RPBE gives diffusion of the Ti vacancy along the metastable form of the coincidence interface of C54 TiSi2(001) with N-terminated wurtzite AlN(000-1) (4:9 surface cell match, 0.1° rotation, AlN strained by 2.5% and 1.9%, a < b < c setting) (remark: the same calculation in r2SCAN missed its lab check; an idealized interface; the clean interface may be only metastable) a segregation energy of the defect from the TiSi₂ lattice interior (negative = trapped at the boundary) of -2.27 eV.
rev-vdW-DF2 gives diffusion of the Ti self-interstitial along the coincidence interface of C54 TiSi2(001) with two sheets of graphene (matched at 1:4 surface cells, rotated by 0.1°, graphene strained by -2.8% and -3.4%, with a the shortest axis and c the longest) (remark: the same calculation in r2SCAN missed its lab check; an idealized interface; the defect's lowest form includes an antisite, and might come apart) a segregation energy of the defect from the TiSi₂ lattice interior (negative = trapped at the boundary) of -3.47 eV.
RPBE gives diffusion of the Ti self-interstitial along the coincidence interface of C54 TiSi2(001) with Ru(0001) (matched at 1:3 surface cells, rotated by 29.9°, Ru strained by 2% and 1.4%, with a the shortest axis and c the longest) (remark: the same calculation in r2SCAN missed its lab check; an idealized interface; metastable, as the host can rebuild around the defect; the defect's lowest form includes an antisite, and might come apart) a segregation energy of the defect from the TiSi₂ lattice interior (negative = trapped at the boundary) of -0.54 eV.
PBEsol predicts that diffusion of the Ti self-interstitial along the coherent interface of C54 TiSi2(001) with O-terminated α-quartz SiO2(0001) (1:1 surface cell match, 0.1° rotation, SiO₂ strained by -2.9% and -3.4%, a < b < c setting) (remark: the same calculation in r2SCAN missed its lab check; an idealized interface; metastable, as the host can rebuild around the defect; not relaxed in its magnetic state) has a segregation energy of the defect from the TiSi₂ lattice interior (negative = trapped at the boundary) of -3.38 eV.
PBEsol gives diffusion of the Ti vacancy along the (101) twin boundary in C54 TiSi2 (conventional cell with a the shortest and c the longest edge) (remark: not checked against measurements) a segregation energy of the defect from the TiSi₂ lattice interior (negative = trapped at the boundary) of -0.58 eV.
r²SCAN gives diffusion of the Si self-interstitial along the coincidence interface of C54 TiSi2(001) with bcc Ta(110) (matched at 6:15 surface cells, rotated by 10.7°, Ta strained by 1.6% and 0.2%, with a the shortest axis and c the longest) (remark: this method missed its lab check; an idealized interface; metastable, as the host can rebuild around the defect) a segregation energy of the defect from the TiSi₂ lattice interior (negative = trapped at the boundary) of -1.77 eV.
r²SCAN predicts that diffusion of the Si vacancy along the coincidence interface of C54 TiSi2(001) with Ti-terminated TiN(111) (7:19 surface cell match, 4.2° rotation, TiN strained by -3.1% and -3.6%, a < b < c setting) (remark: this method missed its lab check; an idealized interface; the host has moments that may be an artifact; not relaxed in its magnetic state; the interface was relaxed in a higher electronic state) has a segregation energy of the defect from the TiSi₂ lattice interior (negative = trapped at the boundary) of -1.85 eV.